DFT results

[PBEsol on HSE06 geometries] α-Al2O3 (space group R-3c), Zr_Al-H_i associate, charge -1, spin 1/2, about C1 symmetry, nucleus: Al with 6 O at 1.85 to 2.01 Å, 3.44 Å from the atom with the most spin (remark: the isotropic part lacks core polarization): isotropic hyperfine parameter a for ²⁷Al = 20.1 MHz, ²⁷Al dipolar hyperfine coupling b (A∥ = a_iso + 2b) = 0.94 MHz
[DD-PBE0 on HSE06 geometries] wurtzite AlN (space group P6_3mc), Ru_Al defect, charge +2, spin 1/2, about Cs symmetry, nucleus: Al with 4 N at 1.86 to 1.96 Å, 3.05 Å from the atom with the most spin, mean of 2 alike (remark: the isotropic part lacks core polarization): isotropic hyperfine parameter a for ²⁷Al = 4.36 MHz, ²⁷Al dipolar hyperfine coupling b (A∥ = a_iso + 2b) = 1.08 MHz